Simulation summary

Within r²SCAN+rVV10, the reaction Ge-H* + SiCl4 → Ge-Cl* + SiHCl3 on hydrogen-passivated Si0.5Ge0.5(100)-(2×1) surface with a single H on every dimer atom (1.22 nm² supercell) (remark: not checked against measurements; one random arrangement of the alloy) is found to have an adsorbed-product state energy with respect to the isolated reactants of -0.22 eV, a reaction energy to the fully separated products, referenced to the separated reactants of 0.09 eV and a desorption energy of the gaseous by-product of 0.31 eV.
Within optB88-vdW//r²SCAN+rVV10, tetrakis(dimethylamido)hafnium adsorbed on a full inhibitor layer of aniline (bound by aniline → C6H6N* + ½ H2; 3.9 per nm²) on distorted bare cubic TaN(100) surface (1.54 nm² supercell) (remark: not checked against measurements; its electronic state is in doubt; the ideal slab's distortion is peculiar to this cell) is found to have a molecular adsorption energy (negative if bound) of -0.97 eV.
Tetraisopropoxohafnium adsorbed on a full inhibitor layer of (dimethylamino)trimethylsilane (bound by SiMe3(NMe2) + H* → SiC3H9* + C2H7N; 2.5 per nm²) on a-HfO2 (6.7 OH/nm²) (1.19 nm² supercell) was studied in transition-state theory on optB88-vdW//r²SCAN+rVV10 (remark: not checked against measurements; crowded by its periodic images; one patch of a glass that a learned potential made; with estimated vibrations), where its molecular desorption activation energy from the local Arrhenius slope at 250 °C equals 1.34 eV, its base-10 logarithm of the rate constant for desorption of the intact molecule in s⁻¹ at 150 °C equals 3.9, its base-10 logarithm of the rate constant for desorption of the intact molecule in s⁻¹ at 250 °C equals 6.9 and its base-10 logarithm of the rate constant for desorption of the intact molecule in s⁻¹ at 350 °C equals 9.0.
The reaction O-H* + MoO2(acac)2 → O-MoO2(acac)* + Hacac (MoO2(acac)2 = bis(acetylacetonato)dioxomolybdenum) at a full inhibitor layer of (dimethylamino)trimethylsilane (bound by SiMe3(NMe2) + H* → SiC3H9* + C2H7N; 2.7 per nm²), less one molecule per cell, on amorphous Al2O3 with 7.2 OH per nm² (1.11 nm² cell, gas at 10 Pa) was studied in transition-state theory on optB88-vdW//r²SCAN+rVV10 (remark: not checked against measurements; crowded by its periodic images; one patch of a glass that a learned potential made; the slab has a lower form; with estimated vibrations), where its activation energy for reaction out of the adsorbed state from the Arrhenius equation at 250 °C equals 0.97 eV and its log10(k/s⁻¹) from the adsorbed state at 250 °C equals 3.7.
The reaction MoOF3* + H2 → MoHOF2* + HF on amorphous MoO3 with 4.1 OH per nm² (a model of molybdenum's native oxide), carrying the product of O-H* + MoOF4 → O-MoOF3* + HF (1.46 nm² cell, gas at 10 Pa) was studied in transition-state theory on HSE06-D3(BJ)//r²SCAN+rVV10 (remark: not checked against measurements; from a constrained structure, not a true saddle; one patch of a glass that a learned potential made; the precursor's own reaction is doubtful; with estimated vibrations), where its lg of the reactive collision probability at the surface at 250 °C equals -15.9.
The reaction N-H* + SiHCl3 → N-SiHCl2* + HCl on amorphous Si3N4 with 4.3×10¹⁴ cm⁻² NH2 and 4.3×10¹⁴ cm⁻² NH (10 Pa gas pressure, 1.16 nm² cell) was studied in transition-state theory on HSE06-D3(BJ)//r²SCAN+rVV10 (remark: r2SCAN+rVV10 missed its lab check on sticking probabilities; a lower path may exist; an adduct forms first, over the path's highest saddle; its edge-sharing tetrahedra may be unusually reactive; one patch of a glass that a learned potential made; the slab has a lower form), where its lg of the reactive collision probability at the surface at 250 °C equals -2.0.
Within transition-state theory on optB88-vdW//r²SCAN+rVV10, the reaction [C11H26NSi]* + HfCp(NMe2)3 → NMe2* + [C11H26NSi]Hf(C5H5)(NMe2)2* (HfCp(NMe2)3 = (cyclopentadienyl)tris(dimethylamido)hafnium) at a full inhibitor layer of (dimethylamino)dimethyl(octyl)silane (bound by SiMe2(nOct)(NMe2) → SiC12H28N* + ½ H2; 1.9 per nm²), less one molecule per cell, on bare Ru(0001) (1.57 nm² cell, gas at 10 Pa) (remark: not checked against measurements; from a constrained structure, not a true saddle; the reference layer relaxed to a lower form; with estimated vibrations) is found to have a log10(k/s⁻¹) from the adsorbed state at 250 °C of -22.9.
The reaction [C6H6N]* + TiI4 → I* + [C6H6N]TiI3 at a full inhibitor layer of aniline (bound by aniline → C6H6N* + ½ H2; 5.4 per nm²), less one molecule per cell, on bare Cu(111) slab (1.48 nm² supercell) was studied in r²SCAN+rVV10 (remark: not checked against measurements; a lower path may exist; from a constrained structure, not a true saddle), where its ETS relative to the separated reactants equals 1.87 eV and its barrier height measured from the adsorbed state equals 2.34 eV.
Within transition-state theory on rev-vdW-DF2//r²SCAN+rVV10, MoCl5 adsorbed on a full inhibitor layer of trimethoxy(propyl)silane (bound by Si(nPr)(OMe)3 + H* → SiC5H13O2* + CH4O; 2.0 per nm²), less one molecule per cell, on a-WO3 with 4.1 OH/nm² (W native oxide model) (10 Pa gas pressure, 1.46 nm² cell) (remark: not checked against measurements; one patch of a glass that a learned potential made; with estimated vibrations) is found to have a lg θeq for molecular adsorption at 400 °C, with no reactions considered of -7.5.
The reaction MoO2Cl2 → MoO2Cl* + Cl* at a full inhibitor layer of hexanethiol (bound by HexSH → C6H13S* + ½ H2; 5.9 per nm²), less one molecule per cell, on bare Mo(110) slab (1.54 nm² supercell) was studied in r²SCAN+rVV10 (remark: not checked against measurements; the inhibitors move aside, over an unknown barrier; the reference layer relaxed to a lower form; the top may be a constrained point on the way into the layer), where its ETS relative to the separated reactants equals -0.20 eV.
Within transition-state theory on rev-vdW-DF2//r²SCAN+rVV10, the reaction [C4H10N]* + Mo(CO)6 → [C4H10N]Mo(CO)5* + CO at a full inhibitor layer of butylamine (bound by BuNH2 → C4H10N* + ½ H2; 5.6 per nm²), less one molecule per cell, on bare TiN(100) (1.78 nm² cell, gas at 10 Pa) (remark: not checked against measurements; from a constrained structure, not a true saddle; with estimated vibrations) is found to have a log10 of the net rate per site in s⁻¹ at 150 °C, ignoring competing reactions of -22.2, a log10 of the net rate per site in s⁻¹ at 250 °C, ignoring competing reactions of -18.4 and a log10 of the net rate per site in s⁻¹ at 350 °C, ignoring competing reactions of -15.7.
Within transition-state theory on ωB97M-V//r²SCAN+rVV10, the reaction O-H* + HfCp(NMe2)3 → O-Hf(NMe2)3* + CpH (HfCp(NMe2)3 = (cyclopentadienyl)tris(dimethylamido)hafnium) on dimerized Si(100)-(2×1) slab bearing one OH per dimer along one side of the row and one H per dimer along the other (10 Pa gas pressure, 1.18 nm² cell) (remark: r2SCAN+rVV10 missed its lab check on sticking probabilities; a higher saddle may lie on the way; a lower path may exist; with estimated vibrations) is found to have a log10 of the net rate per site in s⁻¹ at 150 °C, ignoring competing reactions of -5.1, a log10 of the net rate per site in s⁻¹ at 250 °C, ignoring competing reactions of -4.7, a log10 of the net rate per site in s⁻¹ at 350 °C, ignoring competing reactions of -4.5 and a log10 of the net rate per site in s⁻¹ at 450 °C, ignoring competing reactions of -4.2.
Tris(tert-butoxy)(hydroxy)silane adsorbed on a full inhibitor layer of (dimethylamino)trimethylsilane (bound by SiMe3(NMe2) + H* → SiC3H9* + C2H7N; 2.8 per nm²), less one molecule per cell, on amorphous SiO2 with 4.1 OH per nm² (1.45 nm² cell) was studied in transition-state theory on HSE06-D3(BJ)//r²SCAN+rVV10 (remark: not checked against measurements; one patch of a glass that a learned potential made; the slab has a lower form; with estimated vibrations), where its molecular desorption activation energy from the local Arrhenius slope at 250 °C equals 0.89 eV, its base-10 logarithm of the rate constant for desorption of the intact molecule in s⁻¹ at 150 °C equals 9.0, its base-10 logarithm of the rate constant for desorption of the intact molecule in s⁻¹ at 250 °C equals 11.1 and its base-10 logarithm of the rate constant for desorption of the intact molecule in s⁻¹ at 350 °C equals 12.4.
HfCl4 adsorbed on a full inhibitor layer of acetic acid (bound by AcOH + OH* → C2H3O2* + H2O; 4.5 per nm²), less one molecule per cell, on hydroxylated m-ZrO2(-111) with 4.5 × 10¹⁴ bridging OH/cm² (1.33 nm² supercell) was studied in optB88-vdW//r²SCAN+rVV10 (remark: not checked against measurements), where its molecular adsorption energy (negative if bound) equals -2.16 eV.
The reaction WF6 → WF5* + F* at a full inhibitor layer of bis(dimethylamino)dimethylsilane (bound by SiMe2(NMe2)2 → SiC4H12N* + C2H6N*; 1.3 per nm²) on bare W(110) slab (10 Pa gas pressure, 1.48 nm² cell) was studied in transition-state theory on rev-vdW-DF2//r²SCAN+rVV10 (remark: not checked against measurements; from a constrained structure, not a true saddle; other bonds change too; the inhibitors move aside, over an unknown barrier; the top may be a constrained point on the way into the layer; with estimated vibrations), where its log10 of the net rate per site in s⁻¹ at 250 °C, ignoring competing reactions equals -6.3, its log10 of the net rate per site in s⁻¹ at 400 °C, ignoring competing reactions equals -4.8 and its log10 of the net rate per site in s⁻¹ at 550 °C, ignoring competing reactions equals -3.8.
Within HSE06-D3(BJ)//r²SCAN+rVV10, the reaction Ru(chd)(C6H5)* + H2 → Ru(C6H5)(H2)* + chd (with the co-reactant's H-H bond parted) on Cu2O(100) with 5.6 bridging OH per nm² (a model of copper's native oxide), carrying the product of Ru(C6H6)(chd) → C12H13Ru* + H* (by C-H scission, and then H2O leaves to the gas, taking the surface's OH with it) (1.43 nm² supercell) (remark: not checked against measurements; a higher saddle may lie on the way; a lower path may exist; an unconfirmed saddle; the precursor's own reaction is doubtful; the saddle may be that of another motion) is found to have a barrier height measured from the adsorbed state of 1.27 eV and an ETS relative to the separated reactants of 1.15 eV.
AsH3 adsorbed on H/Ge(100)-(2×1) at one H per dimer atom (1.28 nm² supercell) was studied in optB88-vdW//r²SCAN+rVV10 (remark: not checked against measurements), where its molecular adsorption energy (negative if bound) equals -0.26 eV.
Within r²SCAN+rVV10, tetrakis(dimethylamido)hafnium adsorbed on a full inhibitor layer of (dimethylamino)trimethylsilane (bound by SiMe3(NMe2) → SiC3H9* + C2H6N*; 1.3 per nm²), less one molecule per cell, on bare TiSi2 (C54) (001) (1.57 nm² supercell) (remark: not checked against measurements; includes a rearrangement of the surface; the slab has a lower form) is found to have a molecular adsorption energy (negative if bound) of -3.27 eV.
The reaction RuEt(CO)2* + H2 → RuH(CO)2* + C2H6 on wurtzite CoO(0001) with 5.7 bridging OH per nm² (a model of cobalt's native oxide), carrying the product of O-H* + RuCpEt(CO)2 → O-RuEt(CO)2* + CpH (10 Pa gas pressure, 1.40 nm² cell) was studied in transition-state theory on rev-vdW-DF2//r²SCAN+rVV10 (remark: not checked against measurements; a higher saddle may lie on the way; this method nearly closes the oxide's gap), where its log10 of the net rate per site in s⁻¹ at 150 °C, ignoring competing reactions equals -8.4, its log10 of the net rate per site in s⁻¹ at 250 °C, ignoring competing reactions equals -6.3, its log10 of the net rate per site in s⁻¹ at 350 °C, ignoring competing reactions equals -4.9 and its log10 of the net rate per site in s⁻¹ at 450 °C, ignoring competing reactions equals -3.9.